{"formula": "Fe3Ir", "sg": "R-3m", "case": "neutral Ir vacancy, supercell size: 32 atoms, chemical potential limit: Fe-rich", "xc": "MACE-MPA-0 (machine-learned potential)", "ΔEf [eV]": 1.67}
{"formula": "Sr2Pd4P3(1 0 0) slab", "sg": "I-4m2", "case": "thickness t = 6.3 Å", "xc": "DFT-PBEsol", "work function φ [eV]": 3.93}